{"formula": "tetragonal PbPd2BaAs", "sg": "P4/nmm", "case": "(111)-oriented surface", "xc": "r²SCAN", "surface energy [J/m2]": 0.64}
{"formula": "CsAg3Ta12O32", "sg": "P222", "xc": "HSE06", "calculated band gap [eV]": 3.79}
{"formula": "orthorhombic Ga3Zn3Sc2", "sg": "Pmmm", "case": "interstitial carbon atom", "xc": "MS2", "binding energy of one added C atom [eV]": -1.52, "volume that one added C atom takes up [Å³]": 9.9, "change of the cell's net moment with one C atom added [μB]": 0.00}
{"formula": "ThRu2SiC", "sg": "Cmcm", "case": "(112) surface", "xc": "r²SCAN", "surface energy [J/m2]": 1.73}
{"formula": "rhombohedral NbHfC2", "sg": "R-3m", "case": "(10-14)-oriented surface", "xc": "learned potential, on a structure that it relaxed and DFT didn't", "adsorption energy of CO by a learned potential, on a structure that it relaxed and DFT didn't [eV]": -0.66}
{"formula": "monoclinic TiBi2O5", "sg": "P21", "case": "no spin", "xc": "r²SCAN", "volume [Å³/atom]": 15.9}
{"formula": "orthorhombic Zn6Ag6Nd", "sg": "Immm", "case": "(130)-oriented surface", "xc": "r²SCAN", "surface energy [J/m2]": 1.12}
{"formula": "monoclinic Rh7Cr3", "sg": "C2/m", "case": "neutral missing rhodium atom, Rh-rich", "xc": "r²SCAN", "formation energy [eV]": 2.16}
{"formula": "ZnBe3Te4", "sg": "P-43m", "xc": "HSE06", "calculated least direct gap [eV]": 2.70, "calculated band gap with spin-orbit coupling [eV]": 2.38}
{"formula": "triclinic bismuth nickel oxide", "sg": "P-1", "xc": "r2SCAN+U", "bulk modulus [GPa]": 126}
{"formula": "orthorhombic Ru2BiO7", "sg": "I212121", "xc": "r²SCAN", "calculated band gap [eV]": 0.00}
{"formula": "cubic AuSr2Sb", "sg": "Fm-3m", "xc": "HSE06", "calculated least direct gap [eV]": 0.97}